First-principles data

Mg₂GdCu₉ (P6₃/mmc) by PBE+U -> formation enthalpy -0.17 eV per atom
In2TeSe (R3m) by LDA -> atomic volume 31.2 A^3/atom